Simulation summary

Task: estimate the WC result for monoclinic SrGaTaO5 (C2/c, #15).
Answer: me* 0.66 m0

Task: estimate the GGA-PBEsol result for monoclinic RaPtBr5Cl (Cm, #8) (remark: doubtful).
Answer: me* 0.36 m0

Task: estimate the r²SCAN+D3(BJ) result for a 2D form of triclinic ZnAs2F12 (P-1, #2) (thickness of 2 layers).
Answer: me* 0.70 m0

Task: estimate the GGA-PBEsol result for Cs3RbGe2Cl6Br2 (Amm2) (remark: doubtful).
Answer: me* 0.24 m0

Q: What does DFT-LDA give for tetragonal Cs2GeI4 (I4/mmm, #139)?
A: The me* is 0.16 m0.

Q: What does r²SCAN give for tetragonal Al2SiS (I-42d, #122)?
A: The me* is 0.34 m0.

Q: What does DFT-LDA give for monoclinic CdHgZnS3 (P2_1, #4)?
A: The me* is 0.07 m0.

Q: What does r²SCAN+D3(BJ) give for triclinic BiSb3Se8 (P1, #1)?
A: The me* is 0.22 m0.

Task: estimate the vdW-DF2 result for monoclinic WMoS2Se2 (P2/m, #10) (remark: doubtful).
Answer: me* 0.70 m0

Q: What does mBJ give for monoclinic SrPb2C3O9 (C2, #5)?
A: The me* is 1.36 m0.

Task: estimate the GGA-PBEsol result for monoclinic Sr2Sb2O2Se3 (C2/m, #12).
Answer: me* 0.29 m0

Task: estimate the GGA-PBEsol result for orthorhombic Ba5SrTa2N6 (Amm2, #38).
Answer: me* 0.42 m0